Computed values

ordered Hf0.5Zr0.5C in P3m1, trigonal, substitutional Ti impurity at the Zr site (site 2 of 3), substituted fraction x = 1/9 / PBEsol / density of states within about 0.4 eV of the Fermi energy 0.154 states/eV per atom
VTaCSi in P-3m1, trigonal, neutral Ta vacancy, calculated in a cell of 32 atoms / MS0 / density of states within about 0.4 eV of the Fermi energy 0.396 states/eV per atom
Mg3Y2Cu in P63/mmc / vdW-DF / density of states within about 0.4 eV of the Fermi energy 1.053 states/eV per atom
ScNi2Si in P63/mmc, hexagonal, neutral Si-on-Ni antisite, calculated in a cell of 32 atoms / PBEsol / density of states within about 0.4 eV of the Fermi energy 0.463 states/eV per atom
Sc2Fe3RuC2P2 in Cm, monoclinic / vdW-DF2 / density of states within about 0.4 eV of the Fermi energy 0.558 states/eV per atom
Au2Ag8In in C2/m / HISS / density of states within about 0.4 eV of the Fermi energy 0.219 states/eV per atom
Ti3Ir2Si3 in Cmcm, orthorhombic, neutral Ti-on-Si antisite (next to 2 Ir and 7 Ti), calculated in a cell of 48 atoms / r²SCAN+SOC / density of states within about 0.4 eV of the Fermi energy 0.613 states/eV per atom
Ni6AuCu2Sn3 in I4/mmm, tetragonal, neutral Ni vacancy (8-fold site), calculated in a cell of 24 atoms / HSE06 / density of states within about 0.4 eV of the Fermi energy 0.383 states/eV per atom
ordered ScTe0.5S0.5 in R3m, rhombohedral / r2SCAN (remark: doubtful: the average over energy may be far from the value at the Fermi level itself, and can even change the other way) / density of states within about 0.4 eV of the Fermi energy 0.377 states/eV per atom
B7N5P2 in R3m / TASK / density of states within about 0.4 eV of the Fermi energy 0.048 states/eV per atom
HfVCo4 in F-43m, cubic, neutral vanadium vacancy, calculated in a cell of 24 atoms / optB86b-vdW (remark: doubtful: the run may have ended in a false, metastable or unconverged electronic or spin state) / density of states within about 0.4 eV of the Fermi energy 1.555 states/eV per atom / degree of spin polarisation around E_F -1.17 % / net spin magnetisation per cell 0.442 μ_B / highest spin moment of any atom 0.087 μ_B
BaIrNiCu in R3m, rhombohedral, substitutional Ag impurity at the Ir site, substituted fraction x = 1/8 / LDA / density of states within about 0.4 eV of the Fermi energy 0.847 states/eV per atom